DFT results

1. OH-terminated α-cristobalite SiO₂(101) with 4.9 OH nm⁻² as single silanols, reaction O-AlEt2* + N2O → O-AlEt(OEt)* + N2 (oxidant's insertion; following O-H* + AlEt3 → O-AlEt2* + C2H6; the grafted Al is bonded to one O and one OH of the surface), 1.63 nm² surface cell: r2SCAN+rVV10 final-state Al–O bond length (new bond) 1.74 angstrom, final-state C–O bond length (new bond) 1.42 angstrom
2. hydroxylated (0001) surface of hexagonal La₂O₃ with 10.0 OH groups per nm², reaction O-H* + AlMe3 → O-AlMe2* + CH4 (first ligand exchange), surface cell area 1.20 nm²: r2SCAN+rVV10 (remark: other bonds change too) bond distance of the new Al-O bond in the product state 1.76 angstrom